| compound | symmetry | case | functional | result |
|---|---|---|---|---|
| ZnAl5S8 | I-4m2 | neutral Al vacancy (4-fold site), 28-atom cell | r2SCAN+D4 | density of states within about 0.4 eV of the Fermi energy 0.227 states/eV per atom |
| trigonal V3MnGa2C2 | #156 | - | HSE06 hybrid DFT | density of states within about 0.4 eV of the Fermi energy 0.327 states/eV per atom; degree of spin polarisation around EF -18.63 %; highest spin moment of any atom 3.373 μB |
| monoclinic Ta6WMo5 | #12 | - | HSE06 hybrid DFT | density of states within about 0.4 eV of the Fermi energy 0.640 states/eV per atom |
| W4C3Si | P63/mmc | - | MS2 | density of states within about 0.4 eV of the Fermi energy 0.576 states/eV per atom |
| Ti3O4 | Fmmm | - | HSE06 hybrid DFT | density of states within about 0.4 eV of the Fermi energy 0.228 states/eV per atom |
| monoclinic ZrTiSn2S8 | #10 | antimony at the sulfur position (next to 2 Sn and 1 Zr), 1 in 16 | r2SCAN+SOC | density of states within about 0.4 eV of the Fermi energy 0.239 states/eV per atom |
| rhombohedral Y2Rh3Ge | #166 | - | r2SCAN+SOC | density of states within about 0.4 eV of the Fermi energy 0.509 states/eV per atom |
| cubic MgPdNiIn | #216 | copper at the palladium position, 25% Cu | DFT (PBEsol) | density of states within about 0.4 eV of the Fermi energy 0.476 states/eV per atom |